Within r2SCAN, rhombohedral In7NAs6 (R3m) is found to have a cell volume per atom of 26.6 Å³/atom.
orthorhombic Co6Sn5Al (Cmmm) (biaxially strained by +3.6% in the (010) plane) was studied in r2SCAN, where its cell volume per atom equals 15.1 Å³/atom.